Q: What does DFT-r2SCAN give for tetragonal RaBe2As2 in I4/mmm, No. 139?
A: The volume is 20.7 Å³/atom.